Computed values

formula; case; theory; remark; result
wurtzite ZnS with 8.33% Ca on the cation sublattice; zero external stress, single Zn44Ca4S48 SQS cell, concerted ferroelectric switching via layered hexagonal geometry; r2SCAN+rVV10; -; "volume per cation site (at the transition state) 40.23 Å³; c/a ratio (at the transition state) 1.456; calculated band gap (at the transition state) 1.98 eV"
GaN; nearest-neighbor F_N–P_N pair, charge +1, spin 1/2, about C1 symmetry, nucleus: Ga with 3 N at 1.94 Å and 1 P at 2.25 Å, 3.6 Å from the atom with the most spin; PBEsol on HSE06 geometries; this charge is never the stable one; "quadrupole coupling eQVzz/h of ⁶⁹Ga 5.18 MHz; net spin on the atom (in its Voronoi cell) 0.010 electrons"
fluorinated monoclinic HfO2(-111) with a surface F density of 18.3 × 10¹⁴ cm⁻²; "C atom (bonded to 3 H and C; C-C 1.50 Å) of intact adsorbed Si(OEt)4, coverage 0.76 × 10¹⁴ cm⁻²"; r2SCAN ΔSCF on r2SCAN+rVV10 geometries; "its lab check passed, but had no case like this; the surface is metastable, as it has a lower form; a bond of the surface opens"; core-level C 1s binding energy (from the vacuum level of the adsorbate-free surface, calibrated to one measured line) 291.08 eV
bare (010) β-Ga2O3; "surface Ga atom (bonded to 5 O; 1.7 Å below the adsorbate-free surface's top heavy atom) beside reacted SiHMe3 (split into C3H9Si (on O) and H (on Ga)), coverage 0.73 × 10¹⁴ cm⁻²"; PBEsol ΔSCF on r2SCAN+rVV10 geometries; "its lab check passed, but had no case like this; the surface is metastable, as it has a lower form; its calibration, in a metal, may not carry over; other products may be lower"; core-level Ga 2p3/2 binding energy (from the vacuum level of the adsorbate-free surface, calibrated to one measured line) 1122.95 eV
Ru substituting for Si at the (101) twin boundary in C54 TiSi2; 1.24 solute atoms per nm², with a the shortest axis and c the longest; DFT (r2SCAN); -; "shortest Ru-Si distance 2.29 Å; shortest Ru-Ti distance 2.66 Å; Bader charge of the Ru solute -1.42 e; expansion normal to the boundary, relative to the clean one 0.03 Å"
the aqueous cleavage of the Si-O bond of Si(CH3)2-O in the ring Si(CH3)2O(SiH2O) (a cluster model of a low-k organosilicate) by water (helped by H3PO4); 3 further explicit waters, etchant at 1 mol/L, associative path; ωB97M-V/C-PCM//B3LYP-D4; "this method missed its lab check; a structure keeps a stray imaginary mode"; Gibbs energy of the product complex relative to the separated reactants (25 °C) -83.0 kJ/mol
surface step HCOOH* → HCO* + OH* on Rh (111) precovered by 1.9 (Cp) per nm²; surface cell area 1.57 nm²; rev-vdW-DF2; this method missed its lab check on clean surfaces' barriers; reverse activation barrier from the separately adsorbed products 0.48 eV
film of SiO2 on (001) Si0.5Ge0.5 fully strained to Si; "O atom (bonded to 2 Si at 1.64 to 1.65 Å with an angle of 134°; 2.5 Å from the defect's centre; 2.1 Å into the amorphous SiO2 from the interface) at an O vacancy (charge 0; 0.7 Å into the amorphous SiO2 from the interface) in a stack"; r2SCAN ΔSCF on HSE06 geometries; "atoms' shifts narrowly missed their lab check; one small model of the interface; the alloy is an ordered stand-in"; core-level O 1s binding-energy shift (relative to the mean line inside the amorphous SiO2 without the defect) -0.55 eV
A-La2O3; O_i center, spin magnetic moments of 0 and 1 μB in charge states 0 and -1, respectively, metastable in charge state 0; DD-r2SCAN; "a lower electronic state was found; one charge is never the lowest (negative U); one vibration describes it poorly; from an extrapolated curve; such values missed their lab check"; Huang Rhys factor (charge -1, from the geometry of charge 0) 210
thermal ALD of CuAl on Al/Cu-terminated η2-CuAl(001) (axes b < c < a) from [CuCl]3, then Al(CH3)3, then H2; doses: 10 Pa for 2 s then 100 Pa for 10 s then 100 Pa for 10 s, with 5 s purges; a mean-field microkinetic model on r2SCAN+rVV10//rev-vdW-DF2 (worse than guessing on published processes); "this model missed its lab check; growth may be false or begin too cold, as the functionals may put it too far downhill; growth from the precursor alone may be false; saturation is unsure, as dense layers rebuild the surface; self-limited growth, off the film's composition; the amount may depend on the film's assumed reach"; "net Al growth per cycle (300 °C) 13 atoms/nm²; net Cu growth per cycle (300 °C) 26 atoms/nm²"
TeO2 in non-crystalline form; reaction Te-O + H2O → Te-OH + H-O of one molecule with one Te-O bond, a single 1.88 Å bond, picked for its low product energy, between the attacked Te (bound to 3 O) and the leaving O (bound to 2 Te, bond angle 129°); r2SCAN+rVV10; "a learned potential made the glass; the molecule splits at another bond first; the attacked bond doesn't fully break"; zero-point correction to the reaction energy (from the free gas and the empty glass) 0.11 eV
I/InP(110) with 1.4 I atoms nm⁻² adsorbed on the originally clean surface; reaction I(g) → I(surface), 1.47 nm² surface cell; r2SCAN+rVV10; this method missed its lab check on metals; mean reaction energy (from zero up to this coverage) -2.24 eV
Si3N4 on the polar faces of GaN; "N atom (bonded to 3 Si at 1.72 to 1.79 Å; 4.8 Å from the defect's centre; 5.3 Å into the amorphous Si3N4 from the interface at the N face (000-1) of GaN) at an N vacancy (charge +1; 5.1 Å into the amorphous Si3N4 from the interface at the Ga face (0001) of GaN) in a stack"; HSE06 ΔSCF; "atoms' shifts narrowly missed their lab check; one small model of the interface; includes a wider rearrangement of the stack; atoms move off their sites; a lower structure may be missing"; core-level N 1s binding-energy shift (relative to the same atom without the defect) 0.12 eV
amorphous In-Ga-Zn oxide (In:Ga:Zn = 1:4:1); "In atom (bonded to 6 O; 3.69 Å from the defect) at an O vacancy (charge 0; the missing O was bonded to 1 In, 2 Ga and 1 Zn; nearest metals Ga at 1.5 Å, Zn at 1.7 Å, Ga at 2.3 Å, In at 2.3 Å and Ga at 3.5 Å)"; DFT (r2SCAN); "such values missed their lab check, which had only other elements; a learned potential made the glass"; "quadrupole coupling C_Q of ¹¹⁵In -303 MHz; field-gradient asymmetry η 0.53"
polar Pca2₁ phase of ZrO2 with 6.25 cat.% Er and compensating vacancies on 1.56% of O sites; (111) thin film, in-plane biaxial strain 0%, one Zr30Er2O63 quasirandom supercell, homogeneous ferroelectric switching with the path passing through the tetragonal polymorph; DFT-LDA; not checked against measurements; "switching barrier 27.8 meV per formula unit; energy of the reversed state relative to the start, with the dopants left in place 11.1 meV per formula unit; spontaneous polarization (half the charge switched along c) 50.7 μC/cm²"
clean GaSb(110); "reaction As(CH3)3(g) → As(CH3)2* + CH3* (dissociative adsorption; As(CH3)2 goes to the Sb atom and CH3 to the Ga atom) at two bonded surface atoms (bare Ga and bare Sb), 1.58 nm² cell"; HSE06-D3(BJ)//r2SCAN+rVV10; "not checked against measurements; one fragment hasn't reached its own site; other bonds change too"; reaction energy (from the separated reactants to the product) 1.19 eV